DFT results

[PBEsol] rock salt KCl: bulk modulus = 19 GPa [expt.: bulk modulus 17.4 GPa (ultrasonic)]
[EAM (force field)] W2TaTi (space group P4/mmm, no. 123): bulk modulus = 219 GPa
[PET-MAD-S 1.6 (machine-learned potential)] Al2CuTi (space group P4/mmm, no. 123): bulk modulus = 118 GPa
[PBEsol] Hf3TiC4 (space group Pm-3m): bulk modulus = 254 GPa
[rev-vdW-DF2] BN (space group P-6m2, no. 187), at 1.5 GPa: bulk modulus = 152 GPa [expt.: BN (cubic, F-43m) at ambient pressure: bulk modulus 369 GPa]
[PBEsol] Al2IrRh (space group P4/mmm, no. 123): bulk modulus = 230 GPa
[PBEsol] AuCu3-type Ga3Sc: bulk modulus = 83 GPa
[MACE-MPA-0 (machine-learned potential)] NiAgCu2 (space group P4/mmm): bulk modulus = 129 GPa
[PET-OMAD-S (machine-learned potential)] Al2Ru3Ti (space group P-3m1, no. 164): bulk modulus = 202 GPa
[PBEsol] CuRh3 (space group Pm-3m): bulk modulus = 255 GPa
[PET-MAD-S 1.6 (machine-learned potential)] WRuN (space group P4/nmm, no. 129): bulk modulus = 337 GPa
[PBEsol] ZnHg2S3 (space group P3m1, no. 156): bulk modulus = 64 GPa
[PBEsol] ordered YSc0.5In0.5N2 (space group P4mm, no. 99): bulk modulus = 176 GPa
[PBEsol] V2NbB6 (space group R-3m, no. 166): bulk modulus = 297 GPa
[PBEsol] Co2CaGe2 (space group I4/mmm, no. 139): bulk modulus = 109 GPa
[PBEsol] HfZr2CN2 (space group I4/mmm, no. 139): bulk modulus = 263 GPa
[PBEsol] MgZn2O3 (space group P3m1): bulk modulus = 137 GPa
[r2SCAN] Sn2NiAg (space group P-3m1, no. 164): bulk modulus = 89 GPa
[EAM (force field)] Cu3Pt2 (space group P-3m1, no. 164): bulk modulus = 152 GPa
[PET-OMAD-S (machine-learned potential)] ordered Na0.25Li0.75I (space group Pm-3m, no. 221): bulk modulus = 20 GPa
[LDA] AlCuAg (space group F-43m, no. 216): bulk modulus = 110 GPa
[PBE] NaCl-type CsF: bulk modulus = 21 GPa [expt.: bulk modulus 23.89 GPa (NaCl structure, 298 K, from single-crystal elastic constants)]
[PET-OMat-S (machine-learned potential)] SnTiY (space group P4/nmm, no. 129): bulk modulus = 72 GPa
[PBEsol] Nb4Si2CN (space group P-3m1): bulk modulus = 223 GPa